Q: What does DFT (PBEsol) give for the band of the symmetric C-H stretch of CH3 bonded to N (2 modes per cell) at the reacting site after the step SiMe3(NMe2) → SiMe3* + NMe2* on bare Ag(111) (1.2 nm² cell) (remark: the product may have lower forms)?
A: The bond length averaged over the stretching bonds is 1.112 Å.

Q: What does r2SCAN+rVV10 give for the short-circuited Ru(0001)/Pca2_1-Hf0.5Zr0.5O2(111)/Ru(0001) heterostructure (6 cation planes thick, ordered alloy, hcp Ru strained to fit the film, abrupt single-domain model, polarization counted from cubic fluorite, with Sr in place of all the outermost cations and 1 O removed for each outermost cation at its top interface, polarized toward the top interface, planes counted from the interface that the polarization points away from) (remark: not checked against measurements)?
A: The layer-resolved out-of-plane cation–anion polar shift (cation layer 1) is 0.16 Å, the layer-resolved out-of-plane cation–anion polar shift (cation layer 2) is 0.19 Å, the layer-resolved out-of-plane cation–anion polar shift (cation layer 3) is 0.18 Å, the layer-resolved out-of-plane cation–anion polar shift (cation layer 4) is 0.18 Å and the layer-resolved out-of-plane cation–anion polar shift (cation layer 5) is 0.12 Å.

Q: What does r2SCAN meta-GGA give for Fe_In at the In core of the 30° Shockley partial dislocation in InP in F-43m (Burgers vector 1/6⟨112⟩, line along ⟨110⟩, glide plane (111), core structure: glide set, with its core atoms paired along the line, one defect per 16.7 Å of line)?
A: The nearest-neighbour distance of Fe in the bulk, charge state -1 is 2.38 Å, the Löwdin atomic charge on Fe in the bulk (q = -1) is 0.98 e and the m_Hirshfeld(Fe) in the bulk, q = -1 is 3.34 μB.

Q: What does CCSD(T)//ωB97X-D3(BJ) give for the gas-phase ligand exchange SiH2F2 + AlH3 → SiH3F + AlH2F (remark: not checked against measurements)?
A: The enthalpy of the singlet transition state relative to the separated reactants at 298 K is -7.1 kJ mol⁻¹.

Q: What does r2SCAN ΔSCF on HSE06 geometries give for an added O atom (bonded to 2 Si at 1.61 to 1.63 Å with an angle of 123°; 0.5 Å into the amorphous Si3N4 from the interface) at interstitial O (charge 0; 0.5 Å into the amorphous Si3N4 from the interface) in a stack of SiO2-on-Si3N4 structure (remark: atoms' shifts narrowly missed their lab check; one small model of the interface; includes this model's interface dipole)?
A: The O 1s CLS vs. mean BE inside defect-free a-SiO2 is -0.74 eV.

Task: estimate the HSE06 on r2SCAN geometries result for an O atom (bonded to 4 Zn; 2.66 Å from the defect) at an O vacancy holding one H (charge -1; as H on metal; the missing O was bonded to 1 In and 2 Zn; nearest metals Zn at 1.7 Å, In at 1.9 Å, Zn at 2.0 Å, Zn at 3.1 Å and Zn at 3.4 Å) in amorphous In-Zn oxide (In:Zn = 1:1) (remark: such values missed their lab check; a learned potential made the glass; it may ionize in a larger cell; metals trap two of the electrons, and in HSE06 such forms are almost never as stable as charge +1).
Answer: nuclear quadrupole coupling constant C_Q of ¹⁷O 2.52 MHz

Task: estimate the ωB97M-V//r2SCAN+rVV10 result for the ligand transfer F* + AlCl(CH3)2 → Cl* + AlF(CH3)2, which hands Cl to a top In atom (originally bonded to 3 O and 3 F) on F-terminated bixbyite In2O3(111) (3.4 F nm⁻²) (1.78 nm² cell) (remark: r2SCAN+rVV10 missed its lab check on barriers; a higher saddle may lie on the way; a lower path may exist; a more strongly bound state lies off this path; the reagent may bind far more strongly at the surface's O; the saddle may be that of another motion).
Answer: largest cumulative energy rise from any state to a later one on the reaction and desorption pathway 2.23 eV

Q: What does DFT (PBEsol) give for diffusion of Ti along the (10-13)[1-210] symmetric tilt GB in hcp Ru (remark: the same calculation in r2SCAN missed its lab check)?
A: The Em of the substitutional Ti–Ru vacancy pair along [1-210] is 1.40 eV and the Em of the substitutional Ti–Ru vacancy pair along [30-3-2] is 3.10 eV.